Computed values

Ga2TeSe, sheet by HSE06@PBE (remark: doubtful) -> E_vac − E_CBM 3.70 eV
GaIn3SSe3, 2D slab, -1.5% equibiaxial in-plane strain by MS2 (remark: doubtful) -> IP 6.17 eV